[HSE06@PBE] Bi2SnTe4, two-dimensional structure: ionization potential (IP) = 5.1 eV
[LDA] α-SnO (space group P4/nmm): frequency of the lowest Γ-point optical mode (negative values denote imaginary frequencies) = 119.4 1/cm